Computed values

Al3InAs4 region 1.15 µm thick with a doping level of 1 × 10¹⁵ cm⁻³; golden-rule ionisation rates on PBE orbitals with energies matched to HSE06; Eth for electron-initiated impact ionization: 3.34 eV
TiInAsO6 [P312]; r2SCAN; net magnetic moment μ: 0.00 μ_B/atom
TiHgBi2O6(11-20) surface [R3]; r²SCAN+rVV10; semilocal ionisation potential IP = E_vac − EV: 6.16 eV; electron affinity at the semilocal level: 3.67 eV
ZnTl2Se4 [P1]; vdW-DF-cx; average volume per atom: 25.7 Å³/atom